low-density amorphous InGaZnO₄ (5.53 g/cm³), O atom (of a hydroxyl; neighbours Ga at 1.88 Å (which has 4 O), In at 2.18 Å (5 O); H at 0.988 Å; 0.99 Å from the defect) at interstitial H (charge +1; as a hydroxyl; nearest metals Ga at 2.3 Å, In at 2.8 Å, In at 2.9 Å, In at 3.2 Å and In at 3.3 Å); DFT (r2SCAN) (remark: such values missed their lab check; a learned potential made the glass); ¹⁷O QCC (C_Q): 7.29 MHz; EFG asymmetry parameter η: 0.45
fluorite-type CoSi₂ (Fm3̄m), Re at the Co position (Re_Co); RPBE (remark: not checked against measurements); minimum principal component of the elastic dipole tensor (positive = expansive): 5.4 eV; middle principal value of the elastic dipole tensor P_ij (positive = expands the crystal): 11.8 eV; highest principal component of the elastic dipole tensor, P_max (positive for expansion of the host): 14.2 eV
amorphous 3:1:1 indium-gallium-zinc oxide, O atom (bonded to 3 In and 1 Zn; 3.50 Å from the defect) at an O vacancy (charge 0; the missing O was bonded to 3 In; nearest metals In at 1.7 Å, In at 1.8 Å, In at 2.2 Å, In at 3.2 Å and Ga at 3.6 Å); DFT (r2SCAN) (remark: not checked against measurements; a learned potential made the glass; with the core hole its sign may differ); initial-state ΔBE(O 1s) vs. the O mean in the defect-free film: 0.33 eV; O 1s binding energy shift in the initial-state approximation, relative to the same atom without the defect: -0.14 eV
amorphous-phase La₂Si₂O₇, reaction La-O + H2O → La-OH + H-O of one molecule with one La-O bond, at one 2.36 Å bond picked for a low product, with the attacked La bonded to 7 O, and the leaving O to 3 La at angles of 109° and 110° to the bond, before the molecule comes; r2SCAN+rVV10 (remark: a learned potential made the glass); net atomic charge on the attacked La (Bader): 2.18 e; net Bader charge on the departing O: -1.33 e
gaseous SbHF2, name: difluorohydridoantimony; B2GP-PLYP-D3(BJ)//ωB97X-D3(BJ) (remark: not checked against measurements); vertical IP: 10.84 eV; IE_ad (rearranged cation structure): 9.22 eV; adiabatic EA: 1.07 eV; anion VDE: 2.81 eV
model 2 of the SiO₂/Si₃N₄ interface, N atom (bonded to 3 Si at 1.75 to 1.79 Å; 1.8 Å from the defect's centre; 1.3 Å into the amorphous Si3N4 from the interface) at a Si dangling bond (backed by three N) (charge 0; spin moment 1 μB; 2.4 Å into the amorphous Si3N4 from the interface) in a stack; PBEsol ΔSCF on HSE06 geometries (remark: atoms' shifts narrowly missed their lab check; one small model of the interface); initial-state term of ΔE_B(N 1s) relative to the same atom in the defect-free model: 0.09 eV; contribution of final-state screening to the nitrogen 1s XPS shift compared with the same atom without the defect: -0.12 eV
bare (0001)-oriented ruthenium surface, I atom (bonded to 3 Ru of the surface) of reacted HI (split into I (on Ru) and H (on Ru)), surface concentration Γ = 0.99 nm⁻²; r2SCAN ΔSCF on r2SCAN+rVV10 geometries (remark: its lab check passed, but had no case like this; other products may be lower); binding energy E_b of the iodine 3d5/2 level with respect to the Fermi energy after calibration to one experimental line: 619.92 eV
WC-type MoC; optB88-vdW//rev-vdW-DF2 (remark: not checked against measurements); formation energy: -0.17 eV per atom; vs observed: formation enthalpy -8.4 kJ/mol (simple hexagonal, 298 K)